Simulation summary

DFT (r2SCAN) run on Ag2ZnIn2S5 (Cm) finished: computed bandgap = 0.6 eV
DFT (PBEsol) run on Sr8Sn6SiGe (Fmm2) finished: V/N = 32 A^3/atom